Computed values

SnSSe [Pm], sheet, 2 ML by HSE06@PBE -> calculated smallest direct gap 1.543 eV
ordered Ge₀.₅Si₀.₅O₂ [C2] by RPBE (remark: doubtful: it includes the strain energy of another functional's geometry) -> enthalpy of formation -2.09 eV/atom
ScInAl2O6 [R3], Cd substituting for Al (site 1 of 2), 1 in 8 by PBE -> largest on-site spin moment 0.084 μ_B
TlMg₂Ba [Fm3̄m] by PBEsol -> Poisson's ratio ν_H in the Hill approximation 0.294, v_L (polycrystal) 2.751 km/s, S-wave velocity of the polycrystalline material 1.485 km/s, θ_D from the mean sound velocity 163.0 K
SnAg₂BaS₄ [I222], (0 0 1) slab, 4.2-Å-thick slab by PBEsol+D3(BJ) -> calculated energy band gap 1.95 eV [experiment: bulk SnAg2BaS4 (orthorhombic, I222): band gap 1.88 eV (single crystal)]
Bi2Sb2Se3Te3 [Cm] by r²SCAN+D3(BJ) (remark: doubtful: it includes the strain energy of another functional's geometry) -> enthalpy of formation -0.24 eV/atom
GaAl7N8 [Pm], C substituting for N (site 2 of 8), 12.5% C by PBEsol -> unit-cell edge length a 7.511 Å, b-axis length 3.095 Å, c lattice constant 7.463 Å, mean distance between the dopant and its 4 nearest neighbours 1.991 Å, lattice volume change on a per-atom basis 2.209 %
SrBaH₃NSe₆ [P6̄2c] by PBE (remark: doubtful: the cell and its end members may not have kept one structure) -> E_mix (ref. Ba₂H₃NSe₆ and Sr₂H₃NSe₆, both P6̄2m) 4.969 meV per atom
ordered LaMg₀.₇₅Zn₀.₂₅ [Im3̄m] by PBE -> volumetric mass density 4.809 g/cm³, mean nearest-neighbour distance 3.389 Å, unit-cell edge length a 7.825 Å, mean interatomic distance between zinc and its 8 nearest neighbouring atoms 3.389 Å, mean interatomic distance between magnesium and its 8 nearest neighbouring atoms 3.389 Å
GaS [P-6m2], sheet, 1 layer by PBE+D3(BJ) -> electron affinity (EA) 3.69 eV
BiMnSbTe₄ [R3m], sheet, 2 ML by PBE+D3(BJ) -> valence band maximum below the vacuum level 4.38 eV
Zn₂La [Imma], (1 1 0) slab, 5.9-Å-thick slab by MACE-MPA-0 (machine-learned potential) -> specific surface energy 1.01 J/m^2